Task: estimate the r2SCAN+rVV10 result for orthorhombic TaC2O4 (#69).
Answer: calculated least direct gap 1.76 eV